Calculated properties

a-InGaZnO4 cooled at a rate of 270 × 10¹² K/s, In atom (bonded to 5 O; 3.87 Å from the defect) at an O vacancy holding one H (charge +1; as H on metal; the missing O was bonded to 2 In and 1 Ga; nearest metals Ga at 1.9 Å, In at 2.3 Å, In at 2.6 Å, Zn at 2.8 Å and In at 3.1 Å); LAK on r2SCAN geometries (remark: such values missed their lab check, which had only other elements; a learned potential made the glass); quadrupole coupling constant C_Q of ¹¹⁵In: -107 MHz